Calculated properties

Na3YIn2O6 in C2/m, monoclinic
functional: hybrid DFT (HSE06)
calculated minimum direct energy gap: 4.27 eV
ρ: 5.20 g/cm^3
E_hull (compound itself excluded from the hull): 21 meV atom⁻¹

Lu3Y2Ge3 in P63/mcm, hexagonal
functional: DFT (r2SCAN)
mean atomic volume: 23.9 Å3/atom

CaCdGe2O6 in R3, rhombohedral
functional: DFT (r2SCAN)
CBM effective mass: 0.31 m₀

Sr2CuO2Cl2 in I4/mmm, tetragonal, (001)-oriented surface
functional: r²SCAN+rVV10
specific surface energy: 0.26 J/m^2

LaLuSe3 in Cmcm
functional: r²SCAN+rVV10
ρ: 6.94 g/cm^3
atomization energy per atom: 5.63 eV atom⁻¹

PbLa2SeS3 in Pnma, orthorhombic
functional: DFT-PBEsol
magnetization M: 0.00 μB per atom

CrBe4C3 in R-3m, rhombohedral
functional: DFT (LDA)
inverse absorption coefficient α⁻¹ at 30.4 nm from time-dependent density functional theory: 37.6 nm
inverse absorption coefficient α⁻¹ at 58.4 nm from time-dependent density functional theory: 8.3 nm
30.4 nm reflectivity calculated with time-dependent DFT: 0.85 %
58.4 nm reflectivity calculated with time-dependent DFT: 30.2 %

NaPbBiF6 in P3, trigonal
functional: DFT (r2SCAN)
calculated minimum direct energy gap: 5.28 eV